Calculated properties

a learned potential, on slabs that it relaxed and DFT didn't gives Mo<sub>2</sub>Ba<sub>3</sub>O<sub>9</sub> (R-3c) a mean surface energy of the equilibrium shape, from slabs that a learned potential relaxed and DFT didn't of 0.61 J/m², a share of the equilibrium shape on its main form of face, from slabs that a learned potential relaxed and DFT didn't of 73 %, a flatness of the equilibrium shape, from slabs that a learned potential relaxed and DFT didn't of 1.44, an elongation of the equilibrium shape, from slabs that a learned potential relaxed and DFT didn't of 1 and a sphericity of the equilibrium shape, from slabs that a learned potential relaxed and DFT didn't of 0.874.

a learned potential, on slabs that it relaxed and DFT didn't predicts that Ti<sub>2</sub>MnSr<sub>3</sub>O<sub>9</sub> (P4/mmm) has a mean surface energy of the equilibrium shape, from slabs that a learned potential relaxed and DFT didn't of 1.356 J/m², a share of the equilibrium shape on its main form of face, from slabs that a learned potential relaxed and DFT didn't of 30 %, a flatness of the equilibrium shape, from slabs that a learned potential relaxed and DFT didn't of 1, an elongation of the equilibrium shape, from slabs that a learned potential relaxed and DFT didn't of 1.02 and a sphericity of the equilibrium shape, from slabs that a learned potential relaxed and DFT didn't of 0.97.

a learned potential, on slabs that it relaxed and DFT didn't predicts that Nb6NiRh (Pm-3) has a mean surface energy of the equilibrium shape, from slabs that a learned potential relaxed and DFT didn't of 2.85 J/m², a share of the equilibrium shape on its main form of face, from slabs that a learned potential relaxed and DFT didn't of 42.8 %, a flatness of the equilibrium shape, from slabs that a learned potential relaxed and DFT didn't of 1, an elongation of the equilibrium shape, from slabs that a learned potential relaxed and DFT didn't of 1 and a sphericity of the equilibrium shape, from slabs that a learned potential relaxed and DFT didn't of 0.98.

a learned potential, on slabs that it relaxed and DFT didn't gives CeRbTe<sub>2</sub> (R-3m) (face: (0 0 1)) a mean surface energy of the equilibrium shape, from slabs that a learned potential relaxed and DFT didn't of 0.374 J/m², a share of the equilibrium shape on its main form of face, from slabs that a learned potential relaxed and DFT didn't of 83 %, a flatness of the equilibrium shape, from slabs that a learned potential relaxed and DFT didn't of 1.04, an elongation of the equilibrium shape, from slabs that a learned potential relaxed and DFT didn't of 1, a sphericity of the equilibrium shape, from slabs that a learned potential relaxed and DFT didn't of 0.84 and a share of the equilibrium shape on {001}, from slabs that a learned potential relaxed and DFT didn't of 4 %.

a learned potential, on slabs that it relaxed and DFT didn't predicts that CuGa3As2Te2 (P-4m2) has a mean surface energy of the equilibrium shape, from slabs that a learned potential relaxed and DFT didn't of 0.64 J/m², a share of the equilibrium shape on its main form of face, from slabs that a learned potential relaxed and DFT didn't of 49 %, a flatness of the equilibrium shape, from slabs that a learned potential relaxed and DFT didn't of 1.501, an elongation of the equilibrium shape, from slabs that a learned potential relaxed and DFT didn't of 1 and a sphericity of the equilibrium shape, from slabs that a learned potential relaxed and DFT didn't of 0.91.

a learned potential, on slabs that it relaxed and DFT didn't predicts that V2P3O10 (P21/m) has a mean surface energy of the equilibrium shape, from slabs that a learned potential relaxed and DFT didn't of 1.03 J/m², a share of the equilibrium shape on its main form of face, from slabs that a learned potential relaxed and DFT didn't of 38 %, a flatness of the equilibrium shape, from slabs that a learned potential relaxed and DFT didn't of 1.2, an elongation of the equilibrium shape, from slabs that a learned potential relaxed and DFT didn't of 1.11 and a sphericity of the equilibrium shape, from slabs that a learned potential relaxed and DFT didn't of 0.92.

a learned potential, on slabs that it relaxed and DFT didn't gives In<sub>3</sub>Ir<sub>2</sub>Sc<sub>3</sub> (P-62m) a mean surface energy of the equilibrium shape, from slabs that a learned potential relaxed and DFT didn't of 1.54 J/m², a share of the equilibrium shape on its main form of face, from slabs that a learned potential relaxed and DFT didn't of 43 %, a flatness of the equilibrium shape, from slabs that a learned potential relaxed and DFT didn't of 1, an elongation of the equilibrium shape, from slabs that a learned potential relaxed and DFT didn't of 1.04 and a sphericity of the equilibrium shape, from slabs that a learned potential relaxed and DFT didn't of 0.95.

a learned potential, on slabs that it relaxed and DFT didn't predicts that Y5TiN4 (C2/m) has a mean surface energy of the equilibrium shape, from slabs that a learned potential relaxed and DFT didn't of 1.10 J/m², a share of the equilibrium shape on its main form of face, from slabs that a learned potential relaxed and DFT didn't of 34 %, a flatness of the equilibrium shape, from slabs that a learned potential relaxed and DFT didn't of 1.065, an elongation of the equilibrium shape, from slabs that a learned potential relaxed and DFT didn't of 1 and a sphericity of the equilibrium shape, from slabs that a learned potential relaxed and DFT didn't of 0.87.

a learned potential, on slabs that it relaxed and DFT didn't predicts that BiMg<sub>2</sub>O<sub>6</sub>P (Cmcm) has a mean surface energy of the equilibrium shape, from slabs that a learned potential relaxed and DFT didn't of 0.98 J/m², a share of the equilibrium shape on its main form of face, from slabs that a learned potential relaxed and DFT didn't of 54 %, a flatness of the equilibrium shape, from slabs that a learned potential relaxed and DFT didn't of 1.01, an elongation of the equilibrium shape, from slabs that a learned potential relaxed and DFT didn't of 1.203 and a sphericity of the equilibrium shape, from slabs that a learned potential relaxed and DFT didn't of 0.92.

a learned potential, on slabs that it relaxed and DFT didn't predicts that the hafnium niobium oxide HfNbO4 (I41md) has a mean surface energy of the equilibrium shape, from slabs that a learned potential relaxed and DFT didn't of 1.32 J/m², a share of the equilibrium shape on its main form of face, from slabs that a learned potential relaxed and DFT didn't of 56 %, a flatness of the equilibrium shape, from slabs that a learned potential relaxed and DFT didn't of 1, an elongation of the equilibrium shape, from slabs that a learned potential relaxed and DFT didn't of 1.497 and a sphericity of the equilibrium shape, from slabs that a learned potential relaxed and DFT didn't of 0.90.

a learned potential, on slabs that it relaxed and DFT didn't predicts that Ni2HfSi (P63/mmc) has a mean surface energy of the equilibrium shape, from slabs that a learned potential relaxed and DFT didn't of 2.60 J/m², a share of the equilibrium shape on its main form of face, from slabs that a learned potential relaxed and DFT didn't of 30.1 %, a flatness of the equilibrium shape, from slabs that a learned potential relaxed and DFT didn't of 1.07, an elongation of the equilibrium shape, from slabs that a learned potential relaxed and DFT didn't of 1 and a sphericity of the equilibrium shape, from slabs that a learned potential relaxed and DFT didn't of 0.97.

a learned potential, on slabs that it relaxed and DFT didn't predicts that NbHf<sub>2</sub>Si<sub>2</sub> (P4/mbm) has a mean surface energy of the equilibrium shape, from slabs that a learned potential relaxed and DFT didn't of 2.57 J/m², a share of the equilibrium shape on its main form of face, from slabs that a learned potential relaxed and DFT didn't of 38.1 %, a flatness of the equilibrium shape, from slabs that a learned potential relaxed and DFT didn't of 1.02, an elongation of the equilibrium shape, from slabs that a learned potential relaxed and DFT didn't of 1 and a sphericity of the equilibrium shape, from slabs that a learned potential relaxed and DFT didn't of 0.97.

a learned potential, on slabs that it relaxed and DFT didn't gives MoBiO<sub>4</sub> (Cmcm) a mean surface energy of the equilibrium shape, from slabs that a learned potential relaxed and DFT didn't of 0.80 J/m², a share of the equilibrium shape on its main form of face, from slabs that a learned potential relaxed and DFT didn't of 60 %, a flatness of the equilibrium shape, from slabs that a learned potential relaxed and DFT didn't of 1.1, an elongation of the equilibrium shape, from slabs that a learned potential relaxed and DFT didn't of 1.01 and a sphericity of the equilibrium shape, from slabs that a learned potential relaxed and DFT didn't of 0.917.

a learned potential, on slabs that it relaxed and DFT didn't predicts that tsumoite (BiTe) has a mean surface energy of the equilibrium shape, from slabs that a learned potential relaxed and DFT didn't of 0.33 J/m², a share of the equilibrium shape on its main form of face, from slabs that a learned potential relaxed and DFT didn't of 40 %, a flatness of the equilibrium shape, from slabs that a learned potential relaxed and DFT didn't of 1.95, an elongation of the equilibrium shape, from slabs that a learned potential relaxed and DFT didn't of 1 and a sphericity of the equilibrium shape, from slabs that a learned potential relaxed and DFT didn't of 0.84.

a learned potential, on slabs that it relaxed and DFT didn't predicts that La<sub>4</sub>Ba<sub>3</sub>O<sub>9</sub> (R3) has a mean surface energy of the equilibrium shape, from slabs that a learned potential relaxed and DFT didn't of 0.97 J/m², a share of the equilibrium shape on its main form of face, from slabs that a learned potential relaxed and DFT didn't of 28 %, a flatness of the equilibrium shape, from slabs that a learned potential relaxed and DFT didn't of 1, an elongation of the equilibrium shape, from slabs that a learned potential relaxed and DFT didn't of 1.02 and a sphericity of the equilibrium shape, from slabs that a learned potential relaxed and DFT didn't of 0.954.

a learned potential, on slabs that it relaxed and DFT didn't predicts that SrHf(AsO4)2 (C2/m) has a mean surface energy of the equilibrium shape, from slabs that a learned potential relaxed and DFT didn't of 0.83 J/m², a share of the equilibrium shape on its main form of face, from slabs that a learned potential relaxed and DFT didn't of 49 %, a flatness of the equilibrium shape, from slabs that a learned potential relaxed and DFT didn't of 1.3, an elongation of the equilibrium shape, from slabs that a learned potential relaxed and DFT didn't of 1.32 and a sphericity of the equilibrium shape, from slabs that a learned potential relaxed and DFT didn't of 0.86.